DFT results

[transition-state theory on optB88-vdW//r2SCAN+rVV10] amorphous Al2O3 with 7.2×10¹⁴ OH/cm², reaction O-H* + AlMe2(OiPr) → O-AlMe2* + iPrOH (AlMe2(OiPr) = isopropoxodimethylaluminium) at a full inhibitor layer of (dimethylamino)trimethylsilane (bound by SiMe3(NMe2) + H* → SiC3H9* + C2H7N; 2.7 per nm²), less one molecule per cell,, supercell area 1.11 nm², p_gas = 10 Pa (remark: not checked against measurements; one patch of a glass that a learned potential made; the slab has a lower form; with estimated vibrations): log10 of the net rate per site in s⁻¹ at 150 °C, for this reaction in the absence of competing ones = 4.4, log10 of the net rate per site in s⁻¹ at 250 °C, for this reaction in the absence of competing ones = 4.3, log10 of the net rate per site in s⁻¹ at 350 °C, for this reaction in the absence of competing ones = 4.3
[r2SCAN on r2SCAN+rVV10 geometries] α-cristobalite SiO2(101) slab with single (Q3) silanols at a coverage of 4.9 nm⁻², O atom (in C6H20GeHfN3O3; bonded to Ge and Hf; accepting an H bond from O) of the adsorbed product of the step Ge-O-H* + Hf(NMe2)4 → Ge-O-Hf(NMe2)3* + HNMe2 (earlier: GeCl4 binds at O-H and loses Cl as HCl, then H2O replaces the grafted group's Cl with OH, releasing HCl (three times)), coverage 0.61 × 10¹⁴ cm⁻² (remark: the product may have lower forms): ground-state QTAIM charge of O = -1.29 e, Bader charge on core-ionised O, counting the hole's positive charge = -0.77 e, ΔN_Bader of the adsorbate (core-hole state minus ground state, overestimates charge transfer) = 0.16
[RPBE] a 5-atom Pt cluster on Ru(0001), lowest form found, unreacted with the surface (remark: the same calculation in r2SCAN+rVV10 missed its lab check; a larger cell may hold a lower, longer shape): energy per atom to break the cluster up completely into isolated adatoms on the surface = 0.20 eV, detachment energy of one atom to an isolated adatom = 0.34 eV, E_form per atom (vs. bulk metal) = -0.01 eV, energy released per atom on forming the adsorbed cluster from free gas-phase atoms (positive if exothermic) = 4.84 eV, dissociation energy into adsorbed 3-atom and 2-atom clusters = 0.28 eV
[rev-vdW-DF2] step in which adsorbed CH2CCCHCHCH and adsorbed O react to give adsorbed CH2CCCHCHC and adsorbed OH on Rh(211) (remark: not checked against measurements): energy change of the surface reaction, each species adsorbed on its own = -0.43 eV
[PBE0-D3(BJ)//ωB97X-D3(BJ)] gas-phase ion-pair formation e⁻ + n-C3F7 → CF3CF2CF⁺ (rearranged) + F⁻ + e⁻, parent molecule: heptafluoropropyl radical (remark: not checked against measurements): 0 K thermochemical threshold energy = 10.39 eV
[RPBE//r2SCAN+rVV10] otherwise unpassivated GaN(10-10) surface, reaction H2(g) + CH3* → H* + CH4(g) (exchange with a surface group; the molecule's H atom bonds to the surface group's C atom, and the rest of the molecule stays on the surface) at a surface Ga atom, co-adsorbed H on an adjacent N, slab supercell with 1.32 nm² surface area per side (remark: not checked against measurements): activation barrier relative to the adsorbed state = 1.21 eV, energy of the transition state above the separated reactants = 1.27 eV, ΔE‡_rev (adsorbed products) = 1.01 eV, overall barrier height, largest energy difference between any state and a later, higher one, counting desorption = 1.27 eV
[PBEsol] Heusler SnPd2Sc (Fm-3m, no. 225), crystal structure from r2SCAN: ballistic-limit conductance per cross-sectional area, current crossing the (001) plane = 0.499 ×10¹⁵ S/m², ballistic-limit conductance per cross-sectional area, current crossing the (110) plane = 0.539 ×10¹⁵ S/m², ballistic-limit conductance per cross-sectional area, current crossing the (111) plane = 0.555 ×10¹⁵ S/m²
[r2SCAN+rVV10] wurtzite GaN with B on 8.33% of the cation sites, (0001) film at -3% biaxial strain, one quasi-random Ga44B4N48 cell, uniform polarization reversal through the layered hexagonal structure (remark: this method missed its lab check; real films switch at far lower fields): intrinsic coercive field from the maximum slope of the switching path, forward = 56.8 MV/cm, E_c (intrinsic, max. path slope, backward) = 56.4 MV/cm
[r2SCAN] O_i in a-In-Zn-O (In:Zn = 1:1), at a site where it rests at charge 0 as a peroxide ion, with O bonded to Zn at 1.97 Å, In at 2.33 Å, In at 2.40 Å, and O bonded to In at 2.17 Å, Zn at 2.35 Å, In at 2.38 Å (remark: a learned potential made the glass; not checked against measurements, and a related check on crystals missed; the RPA puts such levels lower in energy; one site in one model): (−2/0) charge transition level below the CBM = 0.34 eV
[r2SCAN] a-InGaZnO4 (cooling rate 270 K/ps), O atom (bonded to 1 In, 1 Ga and 1 Zn; 2.84 Å from the defect) at an O vacancy holding one H (charge -1; as H on metal; the missing O was bonded to 1 In, 1 Ga and 2 Zn; nearest metals Ga at 1.9 Å, Zn at 2.4 Å, Zn at 2.5 Å, In at 2.9 Å and Ga at 3.4 Å) (remark: not checked against measurements; a learned potential made the glass; it may ionize in a larger cell; metals trap two of the electrons, and in HSE06 such forms are almost never as stable as charge +1; without the cell's charged background, about 0.2 eV higher per unit of positive charge; with the core hole its sign may differ): O 1s binding energy shift in the initial-state approximation, relative to the O mean in the pristine film = 0.02 eV, O 1s binding energy shift in the initial-state approximation, relative to the same atom without the defect = -0.03 eV
[r2SCAN] O vacancy decorated with 2 H near the interface of amorphous SiO2 on amorphous InGaZnO4 (model no. 2), 5.7 Å deep in a-SiO2, measured from interface 2 (remark: one site in one model; the passivant doesn't stay bonded at the defect; binding against interstitial H probably comes from the glass's unlike sites, not an attraction; includes a wider rearrangement of the stack; an unsure charge correction; not checked against measurements): interstitial-H binding energy (positive if bound) relative to 2 separate H_i 5.0 Å into amorphous SiO2, Fermi energy at the a-InGaZnO4 gap center = 1.14 eV
[ωB97M-V//ωB97X-D3(BJ)] gas-phase dissociation TiF4(thf)⁺ (in loosely held pieces) → TiF4⁺ + THF, thf: tetrahydrofuran (remark: not checked against measurements): 0 K dissociation energy = 5.37 eV
[r2SCAN] amorphous phase of In-Ga-Zn-O with 5:1:6 cation stoichiometry, interstitial H (charge 0; as H on metal; nearest metals Zn at 1.7 Å, In at 2.3 Å, In at 2.5 Å, In at 3.1 Å and Zn at 3.2 Å) (remark: not checked against measurements; a learned potential made the glass; the structure isn't a minimum in HSE06; this form is never the stable one in HSE06): standard deviation σ of the entire In, Ga and H hyperfine pattern in ESR = 23.8 mT, standard deviation of the full EPR spectrum due to In, Ga and H hyperfine splittings excluding the largest-contributing nucleus = 16.2 mT, unpaired-spin participation ratio relative to the cell size (about 160 atoms) = 0.057
[r2SCAN with HSE06 band edges] Al7BN8 (Cm), Zn on Al's site, an ordered alloy, on the 4b site with 4 N neighbours at a mean 1.90 Å, in the growth that favours it most, with chemical potentials relative to the elements of 0 eV for Zn and -2.23 eV for Al (remark: the host itself is unstable; the chemical potentials are unsure; an unsure finite-size correction; not checked against measurements): formation energy at the VBM for charge state -3 = 13.91 eV
[PBEsol] Σ11 (441)/(-2-25)[1-10] asymmetric tilt grain boundary in rock-salt MgO (remark: from thin grains and few k-points, so it can be tenths of an eV off; the two grains' band edges are offset, which narrows the gap): E_HOMO − E_VBM,bulk = 0.36 eV, lowest unoccupied level relative to the bulk conduction band minimum = -1.09 eV
[RPBE//r2SCAN+rVV10] bare TiN(100) slab, reaction Mo(PhEt)2 → C16H19Mo* + H* (by C-H scission, on the surface's metal atoms; Mo(PhEt)2 = bis(ethylbenzene)molybdenum), 1.16 nm² supercell (remark: r2SCAN+rVV10 missed its lab check on barriers; a structure isn't fully relaxed; crowded by its periodic images): saddle-point energy relative to the isolated reactants = 2.39 eV